Simulation summary

Q: What does PBE0-D3(BJ)//ωB97X-D3(BJ) give for the post-reaction complex for the gas-phase ligand metathesis Ni(CH2CHCH2)2 + AlH3 → NiH(CH2CHCH2) + AlH2(CH2CHCH2) (2S+1 = 1) (remark: not checked against measurements)?
A: The relative enthalpy at 298 K (vs. separated reactants) is -122.7 kJ mol⁻¹.